monoclinic Sr<sub>2</sub>Rh<sub>2</sub>Sb [C2/c]
functional: r²SCAN+rVV10
shear modulus μ: 32 GPa
modulus of elasticity: 85 GPa

epsilon-copper(I) antimonide
functional: r²SCAN
shear modulus μ: 26 GPa
modulus of elasticity: 71 GPa

tetragonal CaAu<sub>2</sub>O<sub>4</sub> [I4<sub>1</sub>/a]
functional: r²SCAN
shear modulus μ: 53 GPa
modulus of elasticity: 138 GPa

SnIrSe [P21/c]
functional: r²SCAN
shear modulus μ: 80 GPa
modulus of elasticity: 199 GPa

defect chalcopyrite magnesium gallium selenide
functional: r²SCAN+rVV10
shear modulus μ: 22 GPa
modulus of elasticity: 55 GPa

trigonal Ni<sub>2</sub>SnSe<sub>3</sub> [P-3m1]
functional: DFT-LDA
shear modulus μ: 32 GPa
modulus of elasticity: 84 GPa

CuSn2Sb3 [P-3m1]
functional: r²SCAN+rVV10
shear modulus μ: 24 GPa
modulus of elasticity: 63 GPa

tetragonal Ba<sub>2</sub>CuO<sub>4</sub> [I4/mmm]
functional: r²SCAN+rVV10
shear modulus μ: 49 GPa
modulus of elasticity: 127 GPa

monoclinic HfTa<sub>2</sub>Te<sub>6</sub> [C2/m]
functional: r²SCAN+D4
shear modulus μ: 19 GPa
modulus of elasticity: 47 GPa

La4Bi2O [I4mm]
functional: r²SCAN+rVV10
shear modulus μ: 32 GPa
modulus of elasticity: 83 GPa

KAu [Pm-3m]
functional: r²SCAN
shear modulus μ: 11 GPa
modulus of elasticity: 27 GPa

tetragonal ScTiP [P4/nmm]
functional: r²SCAN+rVV10
shear modulus μ: 81 GPa
modulus of elasticity: 202 GPa

triclinic FeTi<sub>7</sub>F<sub>24</sub> [P-1]
functional: r²SCAN+U
shear modulus μ: 23 GPa
modulus of elasticity: 45 GPa

orthorhombic YGe<sub>3</sub> [Cmcm]
functional: r²SCAN+rVV10
shear modulus μ: 60 GPa
modulus of elasticity: 145 GPa

orthorhombic Sr<sub>8</sub>Y<sub>3</sub>Cu<sub>8</sub>GaNb<sub>4</sub>O<sub>32</sub> [Imm2]
functional: r²SCAN
shear modulus μ: 69 GPa
modulus of elasticity: 178 GPa

orthorhombic PtIn<sub>32</sub>As<sub>7</sub>P<sub>24</sub> [Cmm2]
functional: r²SCAN+rVV10
shear modulus μ: 29 GPa
modulus of elasticity: 75 GPa

Pt5SnP [P4/mmm]
functional: r²SCAN
shear modulus μ: 42 GPa
modulus of elasticity: 118 GPa

tetragonal Pd<sub>5</sub>GaP [P4/mmm]
functional: r²SCAN
shear modulus μ: 68 GPa
modulus of elasticity: 180 GPa

2H-tantalum(IV) selenide [P6<sub>3</sub>/mmc]
functional: r²SCAN+D4
shear modulus μ: 25 GPa
modulus of elasticity: 64 GPa

orthorhombic Nb<sub>3</sub>Ni<sub>3</sub>Ga<sub>2</sub> [Cmcm]
functional: r²SCAN
shear modulus μ: 54 GPa
modulus of elasticity: 147 GPa

orthorhombic BiMoO<sub>4</sub> [Cmcm]
functional: r²SCAN
shear modulus μ: 66 GPa
modulus of elasticity: 171 GPa

monoclinic Ti<sub>5</sub>S<sub>8</sub> [C2/m]
functional: r²SCAN
shear modulus μ: 53 GPa
modulus of elasticity: 127 GPa

tetragonal Sc<sub>4</sub>CoRu<sub>3</sub> [I4/mmm]
functional: r²SCAN
shear modulus μ: 59 GPa
modulus of elasticity: 154 GPa

BaY2F8 [C2/m]
functional: r²SCAN
shear modulus μ: 38 GPa
modulus of elasticity: 99 GPa